DFT results

With r²SCAN+rVV10, we obtain for Rb3GeSe3 (space group C2/c, No. 15) a bulk modulus K of 15 GPa.

Calculations on Sc4Bi3Te (space group Cmmm, No. 65) with r²SCAN+rVV10 yield a total magnetic moment per atom of 0.00 Bohr magnetons per atom.

Calculations on Nb4AlSnC2 (space group P-6m2, No. 187) with DFT (r2SCAN) yield a shear modulus of elasticity of 101 GPa and an E of 254 GPa.

With DFT (r2SCAN), we obtain for Mg2IrSn (space group F-43m, No. 216) a V/N of 17.3 A^3/atom.